Calculated properties

Calculations on Ca4Ag3Ge (R-3m) (at 1.5 GPa) with PET-MAD-S 1.6 (machine-learned potential) yield a volume per atom of 23.7 Å³ per atom.
Calculations on CdPb4Se5 (No. 139) with r²SCAN yield a single-crystal elastic constant C13 of 14.12 GPa, a single-crystal elastic constant C33 of 111.1 GPa, a single-crystal elastic constant C44 of 13.36 GPa, a Hill-averaged Poisson ratio of 0.274, a speed of sound (longitudinal, polycrystalline) of 3.205 km/s and a speed of sound (shear waves, polycrystal) of 1.787 km/s.
With optB86b-vdW, we obtain for tetragonal CHN (No. 107) (remark: doubtful) a hole effective mass m_h* harmonically averaged over directions of 2.749 m₀.
With r²SCAN, we obtain for IrO2 (No. 136) (+4.5% shear strain between [110] and [001]) a ⟨d_NN⟩ of 1.959 Å, a shortest O–X distance (X in the first shell) of 1.957 Å and a maximum first-shell O–neighbour separation r_max of 2.009 Å.
Calculations on MnFeCoPd (No. 119) with GGA-PBEsol (remark: not the ground state) yield a density of 9.844 g/cm³, a ⟨d_NN⟩ of 2.542 Å, a cell parameter a of 3.605 Å, a c of 7.168 Å and a ⟨d_NN⟩ (Pd site, 12-fold coordination) of 2.544 Å.
Calculations on FeCuAl (No. 129) (spins parallel) with HSE yield a theoretical band-gap energy of 0.00 eV.
With LDA, we obtain for HgCr2O4 (No. 141) (-2% biaxial strain in the (100) plane) a theoretical band-gap energy of 0.17 eV.
Calculations on HfZr3O8 (C222) with LAK yield a CBM effective mass of 0.67 m₀.
With GGA-PBEsol, we obtain for YSc7N8 (No. 166) a volume per atom of 11.6 Å³ per atom.
Calculations on CrVCo4Al2 (No. 166) with GGA-PBEsol yield a volume per atom of 11.4 Å³ per atom.
With GGA-PBEsol, we obtain for InGa6P5As2 (No. 160) a CBM effective mass of 0.08 m₀.
Calculations on Pb2Cd6Se4Te3S (No. 42) with PET-OMat-S (machine-learned potential) yield a formation energy per atom of -0.48 eV per atom.